First-principles data

compound	space group	functional	remark	calculated band gap with spin-orbit coupling [eV]
PdIrYLa	F-43m	r2SCAN	-	0.00
Au2MnGe	Pmma	r2SCAN	-	0.00
PtIr3Zr2Si4	P-4m2	r2SCAN	-	0.00
Au5Pd6Cr	Immm	r2SCAN	-	0.00
ScZnTe	R-3m	HSE06	-	0.00
PdIrCaSi2	I-4m2	r2SCAN	-	0.00
SrAu6Si	R-3m	r2SCAN	-	0.00
YbNiIn4	Cmcm	r2SCAN	-	0.00
Sn6MgCa	P4/mmm	r2SCAN	-	0.00
SnPdHo	P-62m	r2SCAN	4f levels left out	0.00
GaPd4La2Sb3	P-4m2	HSE06	-	0.00
Sr3Rh6Bi5	Pmmn	r2SCAN	-	0.00
Sn2LiSbTe4	P2/m	r²SCAN+rVV10	-	0.00
AgAuTe2	P4/mmm	HSE06	-	0.00
SnPtNb6	Pm-3	r2SCAN	-	0.00
In3Ir2RhY3	P-62m	r2SCAN	-	0.00
NiPd5Pt6	Immm	r2SCAN	-	0.00
YPt6Ga4	P-6m2	r2SCAN	-	0.00
Bi3Rh2	R-3c	r2SCAN	-	0.00
HfTaCAs	P63mc	r2SCAN	-	0.00
IrInSb	F-43m	r2SCAN	-	0.00
Pu2KF8	C2/m	r²SCAN+U	-	0.00
Ga4Ir2RhBa	R-3m	r2SCAN	-	0.00
Sr2IrPt3Sn4	P-4m2	r2SCAN	-	0.00